At the r2SCAN+rVV10 level, a surface Mo atom (bonded to 10 Mo, and to Cl and Si of the adsorbate; 0.1 Å above the adsorbate-free surface's top heavy atom; one of 5 alike) beside reacted Si2Cl6 (split into 2 × ClSi (on Mo) and 4 × Cl (on Mo)) on bare Mo(110) (coverage 0.89 per nm²) (remark: other products may be lower) shows a shortest bond length Mo-Mo of 2.65 Å, a longest bond length Mo-Mo of 3.23 Å, a bond length Mo-Cl (to the adsorbate) of 2.54 Å and a bond length Mo-Si (to the adsorbate) of 2.81 Å.